1. free-standing (110)-oriented anatase TiO2 film (I41/amd, 8 cation layers thick), adsorbate-free: LDA on r2SCAN+rVV10 geometries (remark: not checked against measurements; these methods wrongly put other TiO2 phases below rutile) relative energy E_rel (bulk P42/mnm rutile = 0) 522.5 meV per cation, bulk energy of the corresponding polymorph with respect to rutile (P42/mnm) -35.8 meV per cation